Computed values

SnNb (space group P2₁3, cubic), (201) facet by r2SCAN → specific surface energy 1.4 J/m²
BaIn2Sb4 (space group Pnma) by an independent-particle absorption spectrum (r2SCAN+rVV10, shifted to HSE06's gap) → Δn(ω→0) in the IPA 0.952, spread of the absorption onset energy E_onset between polarisations 0.26 eV, n(0) (IPA) 4.48, IPA optical dielectric constant 20.03, theoretical maximum solar cell efficiency for a film 50 nm thick 10.1 %, calculated absorption onset offset E_onset − E_g 0.32 eV
YVNi2Sn2 (space group R3m) by HSE06 → calculated energy gap 0.6 eV
Ca4TiN4 (space group P-1) by HSE06, on the structure from r2SCAN+rVV10, of the electrons alone, at long wavelengths → HSE06 birefringence 0.069, HSE06 refractive index 2.296
Cu2GaAlO4 (space group P-3m1), temperature: 300, mass of: Cu, mass: 107.9 by Boltzmann equation in r2SCAN, with Cu's mass set to 107.9 → average lattice thermal conductivity at 300 K (BTE, r2SCAN) with the atomic mass of one element changed 39.18 W m⁻¹ K⁻¹, lattice thermal conductivity along the most conductive direction at 300 K (BTE, r2SCAN, atomic mass of one element changed) 53.06 W m⁻¹ K⁻¹, lattice thermal conductivity along the least conductive direction at 300 K (BTE, r2SCAN, one element's atomic mass modified) 32.24 W m⁻¹ K⁻¹, κ_lat anisotropy ratio (max/min) at 300 K from the r2SCAN phonon BTE with mass substitution on a single element 1.65, mean phonon thermal conductivity of the isotopically pure crystal at 300 K from the Boltzmann transport equation in r2SCAN, with the mass of one element altered 39.96 W m⁻¹ K⁻¹, mean phonon Γ/ω at 300 K (r2SCAN BTE, atomic mass of one species altered) 1.80 %
Ti₃InN₂ (space group P6₃/mmc, hexagonal) by r2SCAN → fraction of the positive contribution to thermal expansion canceled by modes with negative Grüneisen parameters at 300 K (r2SCAN) 0.00 %, r2SCAN full-QHA average linear CTE at 300 K 8.8 10⁻⁶/K
Au₂BaSiS₄ (space group I222, orthorhombic) by HSE06 → calculated smallest valence-to-conduction band separation at the same k-point 2.44 eV, calculated band gap with SOC 1.86 eV, ρ 5.69 g cm⁻³, decomposition energy (negative if stable) 28 meV per atom
ZrPbO₄ (space group P2/c, monoclinic) by HSE06 → calculated smallest valence-to-conduction band separation at the same k-point 3.45 eV